DFT results

Task: estimate the r2SCAN result for tetragonal LaBiV2O8 (#119).
Answer: position of the strongest Raman peak 363 1/cm, area % of the strongest Raman peak 28, scattering efficiency of the strongest Raman-active phonon 560 ×10⁻⁹ per cm per sr, Raman efficiency (total) 2000 ×10⁻⁹ per cm per sr and average electronic dielectric constant 4.59

Q: What does r2SCAN give for cubic K2Sn2O3?
A: The k²_max (thickness-shear mode) is 0.1 %, the largest effective transverse piezoelectric coefficient of a clamped film is 0.04 C/m² and the max. energy harvesting FoM is 0.02 GPa.

Task: estimate the r²SCAN+U result for CaLaFeTiO6 (Pc).
Answer: V/N 11.8 A^3/atom

Task: estimate the r²SCAN+rVV10 and r²SCAN result for tetragonal Ba2Ca2BiSbO (#107).
Answer: frequency of the strongest IR mode 254 1/cm, intensity of the strongest IR band 1311 km/mol, total infrared absorption intensity 3289 km/mol and highest longitudinal-optic (LO) polar mode frequency 330 1/cm

Task: estimate the HSE06 with spin–orbit coupling result for hole carriers in monoclinic Ag2SiSe3 (#9).
Answer: peak τ-scaled power factor σS²/τ at room temperature 15 ×10¹⁰ W/(m K² s), peak τ-scaled power factor σS²/τ at 600 K 21 ×10¹⁰ W/(m K² s) and peak τ-scaled power factor σS²/τ at 900 K 23 ×10¹⁰ W/(m K² s)

Task: estimate the r²SCAN with spin–orbit coupling result for CB electrons in orthorhombic NH4CsF2 (#62).
Answer: peak τ-scaled power factor σS²/τ at room temperature 3.0 ×10¹⁰ W/(m K² s), peak τ-scaled power factor σS²/τ at 600 K 8.5 ×10¹⁰ W/(m K² s) and peak τ-scaled power factor σS²/τ at 900 K 15 ×10¹⁰ W/(m K² s)

Task: estimate the HSE06 with spin–orbit coupling result for CB electrons in tetragonal CaSn2S3 (#139).
Answer: Seebeck coefficient S at room temperature and doping concentration 1e+18 cm⁻³ -470 uV/K, Seebeck coefficient S at room temperature and doping concentration 1e+19 cm⁻³ -272 uV/K, Seebeck coefficient S at room temperature and doping concentration 1e+20 cm⁻³ -87 uV/K and Seebeck coefficient S at room temperature and doping concentration 1e+21 cm⁻³ -27 uV/K

Task: estimate the r²SCAN with spin–orbit coupling result for CB electrons in hexagonal Sr4Nb2O9 (#176).
Answer: peak τ-scaled power factor σS²/τ at room temperature 5.5 ×10¹⁰ W/(m K² s), peak τ-scaled power factor σS²/τ at 600 K 7.8 ×10¹⁰ W/(m K² s) and peak τ-scaled power factor σS²/τ at 900 K 7.5 ×10¹⁰ W/(m K² s)

Q: What does r²SCAN+rVV10 give for MgHgSe2 (P3m1)?
A: The ω_max is 308 1/cm, the maximum ωLO(Γ) is 308 1/cm, the arithmetic mean of the phonon frequencies is 145 1/cm, the Debye temperature from the mean phonon frequency is 278 K, the largest phonon band gap is 81 1/cm and the vibrational zero-point energy is 26.9 meV per atom.

Task: estimate the r2SCAN result for Ni3Sn (P63/mmc).
Answer: ω_max 272 1/cm, arithmetic mean of the phonon frequencies 175 1/cm, Debye temperature from the mean phonon frequency 335 K, largest phonon band gap 0 1/cm, vibrational zero-point energy 32.5 meV per atom and specific isochoric heat capacity cv at T = 298 K 0.318 kJ/(kg K)

Q: What does HSE06 with spin–orbit coupling give for CB electrons in delafossite LaCuO2?
A: The Seebeck coefficient S at T = 600 K and doping concentration 1e+18 cm⁻³ is -651 uV/K, the Seebeck coefficient S at T = 600 K and doping concentration 1e+19 cm⁻³ is -453 uV/K, the Seebeck coefficient S at T = 600 K and doping concentration 1e+20 cm⁻³ is -259 uV/K and the Seebeck coefficient S at T = 600 K and doping concentration 1e+21 cm⁻³ is -97 uV/K.

Task: estimate the r2SCAN result for monoclinic Ga4SnO8 (#12) (temperature: 300 K).
Answer: median phonon group velocity (heat-carrying modes, κ_max direction) 2.7 km s⁻¹ and median relaxation time of heat-carrying phonons along the highest-κ direction 9.1 ps

Q: What does r2SCAN give for scheelite-type LiBiF4 (temperature: 300 K)?
A: The lattice thermal conductivity along the a axis within a single 100 nm grain is 1.6 W/(m·K), the κL ∥ b (within one 100 nm grain) is 1.6 W/(m·K) and the lattice contribution to the thermal conductivity along c within one grain of size 100 nm is 1.9 W/(m·K).

Q: What does r2SCAN give for the Ga 2p photoelectron line of cubic YRuGa3 (#221) (reference: gallium, in space group 64)?
A: The Fermi-referenced EB is 1116.11 eV, the core-level shift is -0.29 eV, the initial-state CLS is -0.34 eV and the final-state contribution to the core-level shift is 0.06 eV.

Q: What does r²SCAN+rVV10 and r²SCAN give for rhombohedral WTe2 (#160)?
A: The Frohlich coupling strength for holes is 0.074, the polaronic binding energy of a hole is 1.9 meV, the h⁺ polaron eff. mass is 1.2 m₀ and the average energy of the polar longitudinal-optic modes is 26 meV.

Q: What does HSE06 with spin–orbit coupling give for electrons in SrSnS2 (P21/c)?
A: The Seebeck coefficient S at T = 900 K and doping concentration 1e+18 cm⁻³ is -634 uV/K, the Seebeck coefficient S at T = 900 K and doping concentration 1e+19 cm⁻³ is -436 uV/K, the Seebeck coefficient S at T = 900 K and doping concentration 1e+20 cm⁻³ is -244 uV/K and the Seebeck coefficient S at T = 900 K and doping concentration 1e+21 cm⁻³ is -92 uV/K.